Calculated properties

1. rhombohedral alumina in R3m, no. 160, under uniaxial strain of +2.4% in the [0001] direction: GW (G0W0 from PBE) calculated direct band gap 6.279 eV [expt.: unstrained Al2O3 (α, R-3c): band gap 8.7 eV (single crystal)]
2. ordered Sn0.5Ge0.5Bi2Te4, 2D sheet, uniaxial strain εxx = -1%, x ∥ shortest lattice vector: hybrid DFT (HSE06) calculated direct band gap 1.238 eV